Simulation summary

Formula & Space group & System & Method & Remark & Theoretical VBM–CBM gap [eV] \\
\hline
Mn₃Pd₄ & C2/m, monoclinic & - & HSE06 & not the ground state & 0.00 \\
La4PdO7 & C2/m & -4.5% uniaxial strain along [100] & HSE06 & - & 2.13 \\
GeN₂Sc₃ & P6₃/mmc, hexagonal & at 6 GPa & TPSS & - & 0.00 \\
Sc5P4Sb & R-3m & on the lattice of Y5P4Sb & vdW-DF2 & - & 0.00 \\
BaVAs2O8 & C2/m & - & PBEsol & - & 0.00 \\
NbPd₈Ti & P4/m, tetragonal & at 6 GPa & r²SCAN & - & 0.00 \\
C₇H₈Se & P2₁, monoclinic & - & HSE12 & - & 4.58 \\
HgGaSSe & P63mc & on the lattice of InGaSSe & HSE06+D3(BJ) & - & 0.00 \\
Al₂BN₂P & P3m1, trigonal & - & HSEsol & - & 0.00 \\
C5H5Cl3Ti & P21/m & at 1.5 GPa & r2SCAN+D3(BJ) & - & 2.75 \\
FHMg & P4/nmm, tetragonal & - & HSE06 & - & 2.40 \\
Au₂Nb & P6/mmm, hexagonal & under biaxial strain of -4.5% in the (112̄0) plane & HSE06 & - & 0.00 \\